DFT results

According to PBEsol, the band of the scissor of SiH2 bonded to two O (one mode per cell) at the reacting site after the step O-H* + O-SiH3* → (O)2SiH2* + H2 (earlier: SiH3(NiPr2) binds at O-H and loses NiPr2 as HNiPr2) on SiO<sub>2</sub> (amorphous, surface OH: 4.1 nm⁻²) (1.5 nm² surface cell) (remark: not checked against measurements; one small patch, and a learned potential made the glass; the product may have lower forms; rough, from few k-points) has an in-plane IR intensity per cell (x + y) of 26 km/mol.

At the r2SCAN+rVV10 level, the band of the bend of SiH bonded to Cl and two Si (the lower in wavenumber of 2 such; one mode per cell) at the reacting site before the step Cl* + H* → HCl(g) (with one atom from each of two neighbouring top atoms that aren't dimerised (SiH-Cl and GeH-H); each site atom also has an outer H) on otherwise H-covered Si(001)-2×1 (2.4 nm² cell) (remark: not checked against measurements; this method's intensities are noisy on Si and Ge, and weak ones by twofold or more) shows a surface-normal component of the infrared intensity per cell of 0.0 km/mol.